Simulation summary

amorphous SiO₂ with 4.1 OH/nm², tricarbonyl(trimethylenemethane)ruthenium adsorbed on a full inhibitor layer of benzotriazole (bound by benzotriazole + OH* → C6H4N3* + H2O; 2.1 per nm²), less one molecule per cell,, cell footprint 1.45 nm² by r²SCAN+rVV10 (remark: one patch of a glass that a learned potential made; the reference layer relaxed to a lower form; the slab has a lower form) -> shortest distance from the molecule's H to the surface's Si 2.93 Å, height of the precursor's Ru above the undisturbed layer's top heavy atom 0.3 Å, net Bader charge of the adsorbed molecule 0.00 e